{"compound": "Mn2Ir", "space_group": "Cmcm", "method": "DFT-r2SCAN", "min. plasma freq. over all directions [eV]": 1.80, "ω_p (maximum over directions) [eV]": 4.58, "plasma frequency ω_p along a [eV]": 3.70, "ω_p,b [eV]": 1.80, "ω_p (E ∥ c) [eV]": 4.58, "√⟨v_F²⟩ [10⁵ m/s]": 3.87}